DFT results

bare RuAl(110), surface Ru atom (bonded to 6 Al and 4 Ru, and to 2 C and Co of the adsorbate; 0.2 Å above the adsorbate-free surface's top heavy atom) beside intact adsorbed Co(CO)3(NO), coverage 1.00 per nm²; r2SCAN+rVV10 (remark: at best metastable, as a reacted form is lower); d(Ru–Co_ads): 2.57 Å